{"formula": "tetragonal CaTi2Ga4", "sg": "I4/mmm", "xc": "DFT-r2SCAN", "N(E) within ~0.2 eV of E_F [states/eV per atom]": 0.781}
{"formula": "GdCuGe", "sg": "P63/mmc", "xc": "DFT-PBEsol", "stiffness matrix element C13 [GPa]": 61.49, "stiffness matrix element C33 [GPa]": 105.5, "stiffness matrix element C44 [GPa]": 62.27, "maximum local spin moment [Bohr magnetons]": 7.002, "Poisson's ratio ν_H in the Hill approximation": 0.239, "v_L (polycrystal) [km/s]": 4.489}